| Crystal | Symmetry | Method | Result |
|---|---|---|---|
| TaBaF7 | P2_1/m, #11 | r²SCAN | rms atomic displacement of barium per Cartesian direction at 0 K 0.038 Å; rms atomic displacement of tantalum per Cartesian direction at 0 K 0.032 Å; rms atomic displacement of fluorine per Cartesian direction at 0 K 0.069 Å |
| NiRb<sub>2</sub>F<sub>6</sub> | Fm-3m, no. 225 | r2SCAN+U | rms atomic displacement of rubidium per Cartesian direction at 0 K 0.052 Å; rms atomic displacement of nickel per Cartesian direction at 0 K 0.044 Å; rms atomic displacement of fluorine per Cartesian direction at 0 K 0.069 Å |
| Pb<sub>3</sub>O<sub>4</sub> | Pbam, no. 55 | r²SCAN | rms atomic displacement of lead per Cartesian direction at 0 K 0.035 Å; rms atomic displacement of oxygen per Cartesian direction at 0 K 0.060 Å |
| Nb<sub>2</sub>Cs<sub>3</sub>Cl<sub>9</sub> | P6<sub>3</sub>/mmc, no. 194 | r2SCAN+rVV10 | rms atomic displacement of cesium per Cartesian direction at 0 K 0.050 Å; rms atomic displacement of niobium per Cartesian direction at 0 K 0.040 Å; rms atomic displacement of chlorine per Cartesian direction at 0 K 0.062 Å |